Formula & System & Method & Intramolecular O–H bond length of the adsorbed species [angstrom] \\
\hline
CH2CH2OH adsorbed on Mo(110) precovered with 3.6 PF3 per nm² & 1.12 nm² cell & rev-vdW-DF2 & 0.98 \\